{"compound": "the reaction Ru(EtCp)2* → Ru(EtCp)* + (EtCp)* on Ru(10-11)", "method": "rev-vdW-DF2", "remark": "this method puts whole depositions too far uphill", "reaction energy (each species adsorbed separately) [eV]": -3.01}